First-principles data

formula  symmetry  theory  net moment [μB per atom]
LaNiPuO$_{6}$  P$\bar{3}$1c  r2SCAN+U  0.00